Simulation summary

With MS2, we obtain for CsGaTeS in Cc (remark: doubtful: it includes the strain energy of another functional's geometry) a formation energy referenced to the C2/c phases of CsGaS2 and CsGaTe2 of 15.11 meV/atom.